r2SCAN meta-GGA predicts that CrTaSi [P$\bar{6}$2m, No. 189] has an avg. Im ε$_{inter}$ for λ from 800 to 2500 nm of 31.
r2SCAN meta-GGA gives PtRuNiU [Pmmm, No. 47] an avg. Im ε$_{inter}$ for λ from 800 to 2500 nm of 36.
r2SCAN meta-GGA predicts that Sn$_{2}$NbTi$_{3}$ [Cmmm, No. 65] has an avg. Im ε$_{inter}$ for λ from 800 to 2500 nm of 36.
r2SCAN meta-GGA gives AgPd$_{2}$Se [Cmcm, No. 63] an avg. Im ε$_{inter}$ for λ from 800 to 2500 nm of 35.
r2SCAN meta-GGA predicts that In$_{3}$AuPt$_{2}$Y$_{3}$ [P$\bar{6}$2m, No. 189] has an avg. Im ε$_{inter}$ for λ from 800 to 2500 nm of 20.
r2SCAN meta-GGA gives Pd6GaSb [P4/mmm] an avg. Im ε$_{inter}$ for λ from 800 to 2500 nm of 47.
r2SCAN meta-GGA gives Au$_{4}$AgMg$_{2}$La [R$\bar{3}$m, No. 166] an avg. Im ε$_{inter}$ for λ from 800 to 2500 nm of 39.
r2SCAN meta-GGA gives Sr3In4Sn2 [C2/m] an avg. Im ε$_{inter}$ for λ from 800 to 2500 nm of 17.
r2SCAN meta-GGA predicts that GaAu$_{3}$Ag [P2$_{1}$/m, No. 11] has an avg. Im ε$_{inter}$ for λ from 800 to 2500 nm of 39.
r2SCAN meta-GGA gives CuPd$_{2}$Zr$_{2}$ [P4/mbm, No. 127] an avg. Im ε$_{inter}$ for λ from 800 to 2500 nm of 37.
r2SCAN meta-GGA predicts that PdRh$_{2}$NiSc$_{4}$ [R$\bar{3}$m, No. 166] has an avg. Im ε$_{inter}$ for λ from 800 to 2500 nm of 22.
r2SCAN meta-GGA predicts that Co$_{2}$CaN$_{2}$ [I4/mcm, No. 140] has an avg. Im ε$_{inter}$ for λ from 800 to 2500 nm of 20.
r2SCAN meta-GGA gives PdMoHf$_{6}$ [I4/mmm, No. 139] an avg. Im ε$_{inter}$ for λ from 800 to 2500 nm of 44.
r2SCAN meta-GGA predicts that Mg3Rh2Ga2 [R-3m] has an avg. Im ε$_{inter}$ for λ from 800 to 2500 nm of 23.
r2SCAN meta-GGA predicts that ScZr2Ni4Si4 [Immm] has an avg. Im ε$_{inter}$ for λ from 800 to 2500 nm of 25.
r2SCAN meta-GGA gives Bi$_{2}$RhSc$_{6}$ [P$\bar{6}$2m, No. 189] an avg. Im ε$_{inter}$ for λ from 800 to 2500 nm of 30.
r2SCAN meta-GGA gives In$_{3}$Ti$_{4}$ [P6/mmm, No. 191] an avg. Im ε$_{inter}$ for λ from 800 to 2500 nm of 42.
r2SCAN meta-GGA predicts that Ni$_{2}$Y$_{3}$Si$_{4}$ [C2/m, No. 12] has an avg. Im ε$_{inter}$ for λ from 800 to 2500 nm of 27.
r2SCAN meta-GGA predicts that Ru$_{4}$Ta$_{3}$Ti [Pmmm, No. 47] has an avg. Im ε$_{inter}$ for λ from 800 to 2500 nm of 35.
r2SCAN meta-GGA gives Cu$_{2}$CeLaGe$_{2}$ [P$\bar{3}$m1, No. 164] an avg. Im ε$_{inter}$ for λ from 800 to 2500 nm of 23.
r²SCAN+rVV10 predicts that NiTa$_{2}$Se$_{4}$S$_{2}$ [C2/m, No. 12] has an avg. Im ε$_{inter}$ for λ from 800 to 2500 nm of 6.0.
r2SCAN meta-GGA gives CoTbSi$_{2}$ [Cmcm, No. 63] an avg. Im ε$_{inter}$ for λ from 800 to 2500 nm of 24.
r²SCAN+rVV10 predicts that BiLa$_{2}$Sb$_{4}$ [P$\bar{4}$m2, No. 115] has an avg. Im ε$_{inter}$ for λ from 800 to 2500 nm of 31.
r2SCAN meta-GGA gives Pt$_{9}$PdNb$_{2}$ [P4/mmm, No. 123] an avg. Im ε$_{inter}$ for λ from 800 to 2500 nm of 54.